Relaxed structures from a DFT study of these cases:
- an O vacancy with added 2 F near the interface of orthorhombic HfO2(100) on amorphous SiO2
- an O vacancy near the interface of orthorhombic HfO2(100) on amorphous SiO2

They can include metastable forms and reference structures, such as a clean host or a free molecule. Learned potentials proposed many of the starting structures, and made any amorphous part.

A periodic cell (F2Hf50O173Si37), relaxed in HSE06:
262
Lattice="11.2608 0 0 0.0512 11.2991 0 0 0 25.829" pbc="T T T"
O 9.638 7.979 0.012
O 11.16 10.225 0.036
O 6.708 1.085 0.126
O 2.865 6.017 0.165
O 4.928 7.65 0.229
O 9.27 1.911 0.284
O 0.331 6.769 0.326
O 7.231 8.851 0.271
O 4.874 4.165 0.404
O 2.439 10.925 0.385
Hf 2.392 1.838 0.943
Hf 9.069 4.12 0.94
Hf 1.084 4.961 0.946
Hf 3.542 9.306 1.096
Hf 11.245 8.578 1.191
Hf 6.8 10.699 1.246
Hf 5.875 2.802 1.332
Hf 4.612 5.877 1.292
Hf 10.416 0.612 1.423
Hf 8.189 7.387 1.404
O 8.749 10.712 1.742
O 4.218 1.619 1.777
O 10.857 3.71 1.837
O 6.546 6.202 1.878
O 1.845 8.44 1.897
O 0.934 1.099 2.437
O 7.658 3.335 2.401
O 2.004 3.401 2.42
O 5.314 10.063 2.393
O 8.847 5.6 2.573
O 9.881 7.912 2.556
O 6.46 1.026 2.695
O 3.198 5.576 2.654
O 4.14 7.89 2.652
O 10.985 10.198 2.667
O 0.71 6.13 2.946
O 5.282 4.018 3.011
O 7.475 8.639 2.992
O 3.015 10.692 3.008
O 9.76 1.634 3.095
Hf 4.595 0.524 3.589
Hf 0.253 2.846 3.596
Hf 7.023 5.109 3.633
Hf 2.402 7.303 3.61
Hf 9.228 9.665 3.704
Hf 7.914 1.817 3.993
Hf 3.412 4.066 4.003
Hf 10.256 6.287 4.013
Hf 5.627 8.564 3.96
Hf 1.258 10.839 3.964
O 3.475 1.975 4.444
O 10.294 4.231 4.509
O 5.797 6.507 4.48
O 1.247 8.76 4.507
O 8.06 11.07 4.508
O 0.503 1.29 4.996
O 7.266 3.564 5.033
O 5.036 10.324 5
O 2.729 5.813 5.106
O 9.523 8.087 5.051
O 1.658 3.549 5.199
O 8.426 5.817 5.204
O 10.672 10.343 5.237
O 6.136 1.304 5.262
O 3.925 8.056 5.252
O 9.116 2.032 5.734
O 4.648 4.262 5.705
O 0.159 6.524 5.727
O 6.915 8.801 5.677
O 2.448 11.057 5.7
Hf 2.28 1.802 6.245
Hf 9.062 4.079 6.266
Hf 4.544 6.325 6.262
Hf 0.052 8.614 6.258
Hf 6.813 10.864 6.252
Hf 10.305 0.629 6.576
Hf 5.839 2.868 6.619
Hf 1.347 5.125 6.642
Hf 8.076 7.42 6.593
Hf 3.612 9.65 6.598
O 6.387 6.228 7.121
O 1.89 8.519 7.129
O 8.638 10.779 7.125
O 4.094 1.765 7.163
O 10.882 3.973 7.155
O 0.805 1.154 7.558
O 9.856 7.949 7.641
O 5.37 10.204 7.604
O 7.609 3.431 7.687
O 3.13 5.648 7.665
O 8.745 5.672 7.824
O 10.988 10.201 7.814
O 6.469 1.169 7.869
O 1.975 3.385 7.885
O 4.225 7.95 7.858
O 7.492 8.519 8.337
O 3.028 10.793 8.349
O 9.731 1.725 8.392
O 5.264 3.946 8.394
O 0.754 6.251 8.352
Hf 4.705 0.631 8.895
Hf 0.176 2.853 8.892
Hf 6.933 5.192 8.884
Hf 2.456 7.438 8.857
Hf 9.182 9.764 8.893
Hf 10.144 6.442 9.168
Hf 1.178 10.837 9.167
Hf 7.889 1.864 9.292
Hf 3.45 3.998 9.268
Hf 5.671 8.637 9.254
O 5.644 6.536 9.69
O 1.183 8.784 9.666
O 7.984 11.143 9.77
O 3.532 1.96 9.936
O 10.363 4.355 9.858
O 0.727 1.295 10.081
O 2.736 5.803 10.188
O 9.526 8.185 10.234
O 5.098 10.399 10.171
O 7.296 3.688 10.372
O 8.403 5.936 10.389
O 10.608 10.491 10.407
O 6.114 1.452 10.533
O 1.647 3.548 10.536
O 3.831 8.131 10.568
O 4.605 4.264 11.045
O 11.267 6.604 10.981
O 6.836 8.8 10.968
O 9.104 2.139 11.057
O 2.286 10.85 11.14
Hf 4.453 6.344 11.429
Hf 11.299 8.753 11.413
Hf 2.21 1.597 11.511
Hf 9.04 4.214 11.468
Hf 6.644 10.86 11.546
Hf 1.24 5.232 11.554
Hf 8.172 7.53 11.848
Hf 5.954 2.998 12.02
Hf 9.862 0.513 12.088
O 6.368 6.244 12.152
O 1.7 8.274 12.314
Hf 3.266 9.444 12.277
O 8.396 10.635 12.34
O 10.921 4.009 12.476
F 0.509 1.376 12.619
O 2.75 5.897 12.756
O 3.533 1.091 12.947
O 9.874 8.112 12.877
O 6.149 1.184 13.027
O 8.801 5.74 12.955
O 5.105 10.32 13.009
O 10.966 10.259 13.02
O 7.534 3.725 13.158
O 4.586 7.534 13.23
O 2.008 3.365 13.265
O 4.7 3.403 13.543
Si 6.088 7.061 13.592
O 7.253 8.127 13.577
Si 4.832 0.489 13.717
F 9.396 1.401 13.726
Si 0.489 3.814 13.845
Si 10.29 9.185 14.037
Si 7.863 5.052 14.114
O 0.793 5.393 14.21
O 2.714 9.783 14.193
Si 3.335 3.47 14.329
Si 2.33 6.025 14.358
O 6.51 5.845 14.616
O 11.227 2.817 14.909
O 0.282 8.619 14.865
O 3.199 4.894 15.09
O 9.141 9.523 15.117
O 2.445 7.355 15.201
Si 1.852 8.876 15.183
O 4.822 0.656 15.348
O 2.948 2.36 15.44
O 8.782 4.941 15.444
O 0.414 0.319 15.949
Si 11.111 1.81 16.159
Si 4.167 1.792 16.334
O 9.553 1.659 16.539
O 5.115 3.109 16.519
O 9.509 7.316 16.478
Si 9.182 8.905 16.623
Si 9.413 5.728 16.73
O 1.78 9.504 16.694
O 10.808 4.981 17.088
Si 0.56 10.478 17.122
O 0.624 2.612 17.341
O 7.526 3.074 17.327
O 7.761 9.108 17.418
O 10.408 9.685 17.362
Si 6.06 3.553 17.749
O 3.716 1.36 17.835
Si 8.732 2.156 17.824
Si 11.093 3.769 18.145
O 8.605 5.522 18.093
O 6.08 5.124 18.164
O 0.809 0.011 18.48
O 8.132 0.885 18.603
O 9.747 3.053 18.722
Si 7.064 8.879 18.886
O 5.582 2.704 19.033
Si 7.327 5.779 19.007
O 5.452 9.018 19.169
Si 4.26 1.825 19.312
O 7.311 7.349 19.29
O 0.707 4.282 19.368
O 1.286 6.859 19.674
O 7.773 9.922 19.896
Si 8.441 0.061 19.95
O 0.578 9.33 20.008
Si 0.341 10.907 19.953
O 4.689 0.514 20.123
O 10.054 11.186 20.139
O 3.307 2.659 20.342
O 7.479 5.051 20.433
Si 1.183 5.407 20.382
O 3.087 8.682 20.405
Si 1.551 8.198 20.545
Si 4.689 8.755 20.596
O 2.656 5.091 20.925
O 1.036 0.424 21.109
O 7.95 0.933 21.191
O 5.098 4.333 21.193
O 5.2 7.411 21.34
Si 3.585 3.885 21.403
Si 4.689 0.161 21.706
Si 6.588 4.611 21.701
O 0.198 5.5 21.665
O 5.064 9.892 21.69
O 1.045 7.932 22.064
O 7.227 3.261 22.285
O 3.276 0.429 22.377
Si 7.24 1.664 22.403
Si 1.703 0.651 22.543
O 5.755 1.052 22.526
O 6.489 5.758 22.841
Si 0.445 6.618 22.815
Si 5.461 7.01 22.888
O 3.381 3.644 22.997
O 1.394 2.127 23.13
O 4.08 6.692 23.644
O 1.234 10.876 23.649
O 10.345 6.764 23.663
O 6.168 8.211 23.737
O 8.099 1.381 23.751
O 1.609 6.232 23.846
Si 2.512 2.841 24.107
Si 2.818 6.963 24.653
O 3.31 1.738 24.949
Si 7.908 1.92 25.237
O 2.648 8.486 25.156
Si 5.859 8.679 25.233
Si 1.141 11.066 25.232
Si 10.138 6.436 25.252
O 1.869 3.575 25.464
O 10.63 4.79 25.498
O 7.419 3.419 25.591
O 5.191 10.103 25.614
O 0.579 1.232 25.746
O 8.595 5.893 25.804

A periodic cell (F2Hf50O173Si37), relaxed in HSE06:
262
Lattice="11.2608 0 0 0.0512 11.2991 0 0 0 25.829" pbc="T T T"
O 9.641 7.985 0.025
O 11.169 10.228 0.041
O 6.719 1.076 0.127
O 2.873 6.016 0.193
O 4.935 7.64 0.225
O 9.276 1.903 0.276
O 7.234 8.845 0.262
O 4.881 4.157 0.414
O 0.327 6.767 0.35
O 2.45 10.924 0.392
Hf 2.403 1.84 0.944
Hf 9.074 4.117 0.941
Hf 1.084 4.955 0.948
Hf 3.548 9.298 1.095
Hf 11.251 8.583 1.199
Hf 6.808 10.69 1.248
Hf 5.886 2.794 1.339
Hf 4.625 5.872 1.301
Hf 10.422 0.614 1.428
Hf 8.194 7.389 1.409
O 8.758 10.708 1.746
O 4.227 1.611 1.782
O 10.861 3.7 1.841
O 6.556 6.2 1.886
O 1.85 8.437 1.906
O 0.943 1.098 2.45
O 7.67 3.328 2.407
O 2.013 3.401 2.421
O 5.318 10.06 2.395
O 8.856 5.595 2.573
O 4.149 7.887 2.647
O 9.889 7.909 2.563
O 6.47 1.018 2.704
O 3.223 5.574 2.675
O 10.992 10.198 2.675
O 5.295 4.005 3.019
O 0.724 6.117 2.953
O 7.481 8.646 2.988
O 3.02 10.688 3.022
O 9.768 1.627 3.104
Hf 4.6 0.517 3.593
Hf 0.262 2.841 3.602
Hf 7.033 5.1 3.637
Hf 2.413 7.299 3.612
Hf 9.24 9.661 3.711
Hf 7.922 1.81 4.005
Hf 3.42 4.059 4.009
Hf 10.265 6.28 4.012
Hf 5.634 8.561 3.957
Hf 1.263 10.838 3.975
O 3.482 1.966 4.453
O 10.301 4.223 4.516
O 5.805 6.504 4.479
O 1.25 8.756 4.508
O 8.072 11.062 4.524
O 0.509 1.29 5.021
O 7.276 3.557 5.041
O 5.045 10.318 5.005
O 2.736 5.807 5.118
O 9.53 8.079 5.051
O 1.668 3.541 5.198
O 8.435 5.808 5.199
O 3.928 8.052 5.239
O 6.152 1.295 5.278
O 10.673 10.341 5.252
O 9.125 2.021 5.748
O 4.659 4.256 5.704
O 0.165 6.516 5.723
O 6.926 8.795 5.673
O 2.449 11.05 5.711
Hf 2.287 1.796 6.257
Hf 9.072 4.071 6.273
Hf 4.551 6.326 6.259
Hf 0.068 8.603 6.258
Hf 6.824 10.851 6.252
Hf 10.318 0.63 6.605
Hf 5.837 2.869 6.626
Hf 1.35 5.117 6.641
Hf 8.087 7.403 6.584
Hf 3.618 9.638 6.596
O 6.395 6.223 7.106
O 1.902 8.513 7.127
O 4.117 1.733 7.151
O 10.895 3.959 7.16
O 8.636 10.787 7.17
O 0.827 1.141 7.601
O 9.862 7.936 7.638
O 5.38 10.194 7.612
O 7.609 3.421 7.69
O 3.14 5.641 7.677
O 8.744 5.664 7.814
O 4.242 7.94 7.839
O 10.998 10.182 7.816
O 6.502 1.135 7.902
O 1.989 3.375 7.879
O 0.759 6.239 8.336
O 7.499 8.534 8.325
O 3.046 10.783 8.348
O 9.743 1.731 8.405
O 5.249 3.949 8.378
Hf 4.729 0.62 8.879
Hf 0.193 2.863 8.918
Hf 6.916 5.195 8.878
Hf 2.475 7.414 8.87
Hf 9.205 9.699 8.862
Hf 10.166 6.391 9.176
Hf 1.21 10.811 9.176
Hf 7.891 1.91 9.299
Hf 3.419 4.071 9.28
Hf 5.671 8.637 9.258
O 5.656 6.559 9.668
O 1.19 8.749 9.656
O 10.286 4.324 9.819
O 3.574 1.971 9.914
O 8.239 11.202 9.978
O 0.664 1.264 10.154
O 2.71 5.824 10.222
O 9.545 8.137 10.223
O 5.121 10.411 10.186
O 7.26 3.69 10.364
O 8.374 5.936 10.373
O 10.649 10.373 10.374
O 6.135 1.436 10.544
O 1.643 3.534 10.529
O 3.854 8.165 10.524
O 6.92 8.874 10.944
O 9.071 2.167 11.046
O 4.622 4.291 10.998
O 11.262 6.535 11
O 2.301 10.846 11.074
Hf 2.301 1.613 11.415
Hf 4.415 6.375 11.421
Hf 0.091 8.636 11.425
Hf 8.986 4.228 11.456
Hf 6.617 10.892 11.594
Hf 9.737 0.359 11.72
Hf 1.191 5.18 11.817
Hf 8.178 7.516 11.831
Hf 5.866 3.032 12.051
O 6.343 6.298 12.136
O 1.781 8.256 12.29
Hf 3.312 9.484 12.294
O 10.828 3.831 12.417
O 8.315 10.848 12.572
F 0.571 1.268 12.688
O 2.948 5.768 12.775
O 3.484 0.94 12.911
O 8.765 5.741 12.946
O 9.85 8.148 12.868
O 10.886 10.316 12.938
O 6.079 1.238 13.047
O 1.821 3.169 13.139
O 5.168 10.32 13.051
O 7.427 3.767 13.172
O 4.586 7.669 13.156
F 9.846 1.841 13.445
Si 0.095 2.703 13.444
O 4.455 3.354 13.478
O 7.261 8.177 13.544
Si 6.065 7.147 13.557
Si 4.804 0.487 13.743
O 0.739 5.782 13.715
Si 10.284 9.244 14.009
Si 7.798 5.098 14.108
O 2.731 9.805 14.187
Si 3.063 3.409 14.275
Si 2.215 6.042 14.27
O 6.455 5.925 14.592
O 0.309 8.7 14.798
O 0.175 2.739 15.015
O 2.811 4.78 15.087
O 2.496 7.349 15.147
O 9.168 9.559 15.132
Si 1.884 8.854 15.156
O 4.81 0.667 15.363
O 2.859 2.263 15.403
O 8.698 4.945 15.438
O 0.42 0.272 16.039
Si 4.109 1.815 16.309
Si 11.154 1.773 16.269
O 9.523 7.302 16.418
O 9.556 1.668 16.524
O 5.024 3.159 16.48
Si 9.206 8.885 16.618
Si 9.397 5.718 16.692
O 1.815 9.431 16.687
O 10.77 4.932 17.049
O 7.462 3.065 17.227
Si 0.606 10.391 17.161
O 7.783 9.086 17.414
O 10.445 9.611 17.391
O 0.588 2.562 17.494
Si 6.013 3.58 17.686
O 3.686 1.38 17.819
Si 8.667 2.169 17.773
O 6.073 5.149 18.108
O 8.597 5.559 18.07
Si 11.019 3.774 18.171
O 0.968 11.175 18.529
O 8.041 0.912 18.56
O 9.641 3.08 18.703
Si 7.061 8.884 18.878
O 5.551 2.747 18.988
Si 7.31 5.791 18.975
O 5.446 9.035 19.156
Si 4.244 1.85 19.285
O 7.286 7.355 19.299
O 0.592 4.33 19.4
O 1.244 6.892 19.706
Si 8.413 0.097 19.9
O 7.773 9.941 19.874
Si 0.318 10.901 19.979
O 10.041 11.276 19.996
O 4.702 0.55 20.1
O 0.467 9.325 20.18
O 3.285 2.669 20.324
O 7.449 5.041 20.391
Si 1.137 5.433 20.397
O 3.049 8.735 20.364
Si 1.532 8.217 20.592
Si 4.656 8.78 20.57
O 2.616 5.09 20.906
O 0.966 0.456 21.137
O 7.956 0.946 21.173
O 5.067 4.351 21.173
O 5.137 7.432 21.329
Si 3.557 3.893 21.385
Si 4.677 0.186 21.679
Si 6.563 4.619 21.668
O 0.18 5.514 21.701
O 5.035 9.914 21.666
O 1.141 7.902 22.134
O 3.257 0.465 22.334
O 7.201 3.272 22.262
Si 7.234 1.675 22.383
Si 1.686 0.669 22.546
O 5.751 1.055 22.512
O 6.474 5.779 22.797
Si 0.467 6.61 22.857
Si 5.435 7.021 22.868
O 3.365 3.648 22.982
O 1.378 2.137 23.149
O 4.07 6.681 23.647
O 8.091 1.4 23.736
O 10.36 6.789 23.687
O 6.147 8.218 23.722
O 1.253 10.881 23.656
O 1.605 6.181 23.901
Si 2.511 2.848 24.107
Si 2.82 6.947 24.671
O 3.314 1.743 24.945
Si 7.912 1.917 25.231
O 2.646 8.473 25.165
Si 5.859 8.674 25.226
Si 1.153 11.068 25.238
Si 10.141 6.441 25.267
O 1.878 3.576 25.471
O 10.632 4.791 25.503
O 7.423 3.415 25.598
O 5.192 10.096 25.617
O 0.59 1.233 25.757
O 8.598 5.895 25.809
